Co4MnS8 in C2/m / r2SCAN meta-GGA / Co 3d orbital occupancy per atom 7.6 / DOS-weighted average of E − E$_{F}$ over occupied Co 3d states -1.95 eV / Mn 3d orbital occupancy per atom 5.3 / DOS-weighted average of E − E$_{F}$ over occupied Mn 3d states -3.45 eV / S 3p orbital occupancy per atom 4.5 / DOS-weighted average of E − E$_{F}$ over occupied S 3p states -3.83 eV